Calculated properties

Formula  Symmetry  System  Method  Mean nearest-neighbour (NN) spacing [angstrom]  Slab thickness between the outermost nuclei [angstrom]  Shortest interatomic distance [angstrom]
(001) tetragonal Ti$_{2}$GeO$_{6}$ surface  P4$_{2}$/mnm, no. 136  8.8 Å slab  HSE06  1.807  7.439  1.792